Computed values

With r²SCAN+rVV10, we obtain for PbSnSeTe (No. 38) ((010) biaxial strain, ε = +2%) an elastic strain energy of 3.978 meV atom⁻¹ and an average in-plane stress (tensile positive) of 1.058 GPa.